crystal  space group  case  functional  electronic DOS in a window of about ±0.4 eV centered on the Fermi energy [states/eV per atom]
Y5SnTe4  I4/m  neutral Y_Te, 30-site supercell  r²SCAN  0.483